Gd2Au2Sn(100) slab [P4/mbm], terminated by half a plane of Sn, with Au beneath by r2SCAN => direction-averaged surface stress (tensile positive) 1.9 N/m
YAgS2(100) slab [Pnma], S-terminated, with Ag beneath by r2SCAN => direction-averaged surface stress (tensile positive) 0.7 N/m
CuAuGa2O4 [P-6m2], Cr at the Cu position by r2SCAN with HSE06 band edges => (1+/0) CTL above the VBM 0.78 eV, donor ionization energy (1+/0) 0.71 eV
dolomite (CaMg(CO3)2), (01-12) surface plane, C-terminated, with O beneath by r2SCAN => computed surface gap 5.31 eV
AgVP2O7(10-1) slab [P21/c], terminated by O (out of PO), with O, P (out of PO), O, O, P, 3 O, AgV, AgV, 3 O, P, O, O and PO beneath by r2SCAN+U => outward displacement of the outermost O atoms relative to the slab centre -0.13 angstrom
L12 FeNi3, Ru as a dilute alloying solute by r2SCAN (remark: it replaces Fe; with a chemical potential of -0.51 eV for the replaced atom) => solution energy referenced to the solute's elemental chemical potential 0.44 eV
Y2RhGa3(100) slab [Cm], Y-terminated, with RhGa beneath by r2SCAN => work function Φ 3.2 eV
Mg2CdSe3 [Cc], Cd–Mg antisite pair, charge: 0 by r2SCAN+rVV10 => antisite pair formation energy (nearby sites) 0.01 eV
ferroelectric orthorhombic HfO2, Sr at the Hf position complexed with Ti at the Hf position by HSE06 => (2-/3-) CTL above the VBM 4.19 eV, (2-/3-) CTL below the CBM 1.90 eV, (3-/4-) CTL above the VBM 5.70 eV, (3-/4-) CTL below the CBM 0.38 eV
(Sc0.375Gd0.625)2O3 [Ia-3], randomly substituted solid solution by r2SCAN => V/N 14 Å3/atom
Ba2AlSbSe5 [Cmc21], Se vacancy, on the 4a site, fractional coordinates 0, 0.29, 0.01 by DD-RSH-CAM (remark: further charges may be stable) => (2+/0) CTL above the VBM 1.42 eV, (2+/0) CTL below the CBM 0.74 eV
stillwellite-type BaBPO5(21-30) slab, terminated by O (out of BO2), with BaPO2 (out of Ba2BP2O2), O, half a plane of O, BaP, BO (out of BO2), O, 2 O (out of 3 O), O, BO2, BaBPO2 (out of Ba2BP2O2), O, half a plane of O and BaP beneath, from the bulk band edges by r2SCAN => ionisation energy 7.2 eV